First-principles data

When α-BaCu$_2$S$_2$ is calculated with DFT-r2SCAN, the net magnetization is 0.00 μB/atom. We ran RPA, on RPBE's structures on the B1 CTi(100) surface (sites: 1) and found that its hydrogen adsorption energy in the random phase approximation is -0.36 eV. We ran DFT-r2SCAN on the S$_3$Sc$_3$Se(100) surface (#214) and found that its electron work function is 3.57 eV. We ran DFT-r2SCAN on Sc4Rh2In5 (P2/m) and found that its net magnetization is 0.00 μB/atom. When IrO$_4$Ta (#109) is calculated with r2SCAN+rVV10, averaged at 300 K, the avg. m$_h$* is 1.30 mₑ. We ran DFT-r2SCAN on AlP$_{15}$Pd$_{48}$ (#8) and found that its formation energy per atom is -0.52 eV/atom. When ordered In$_{0.0625}$Ga$_{0.6875}$Al$_{0.25}$P (#121) is calculated with r2SCANh, the formation energy per atom is -0.59 eV/atom. We ran DFT-r2SCAN on Lu3P2S (P-3m1) and found that its computed band gap E$_g$ is 0.00 eV. When CuMn$_2$O$_6$ (#162) is calculated with r2SCAN+U, the ρ is 5.26 g/cm³, the ΔE vs. competing phases is 151 meV per atom and the N(E$_F$) is 0.41 per eV per atom. When the AsSb$_3$Te$_6$(10-3) surface (#11) is calculated with DFT-r2SCAN (remark: may be polar), the E$_{surf}$ is 0.09 J m⁻². When NaSnSbTe3 (Imm2) is calculated with r2SCAN+rVV10, the computed band gap E$_g$ is 0.00 eV. We ran HSE06, as a correction to r2SCAN+rVV10 on the AgCr$_3$O$_8$(001) surface (#12) (atoms: as cut) and found that its ionization potential from the HSE06 hybrid functional is 6.00 eV and its depth of the HSE06 conduction band minimum below the vacuum level is 3.70 eV. We ran DFT-r2SCAN on Ga$_3$Sc$_4$Zn (#166) and found that its net magnetization is 0.00 μB/atom. When the AlV$_4$W$_3$(0001) surface (#160) is calculated with DFT-r2SCAN (remark: on the V side of (0001), O next to V, H to V and W), the dissociative chemisorption energy of H$_2$O with fragments on neighbouring sites at the r²SCAN level is -2.56 eV. When SrZn15V16O48 (P1) is calculated with r2SCAN+U, the average volume per atom is 10.8 Å^3/atom. We ran DFT-r2SCAN on the AcAl$_{12}$(111) surface (#139) and found that its electron work function is 3.74 eV.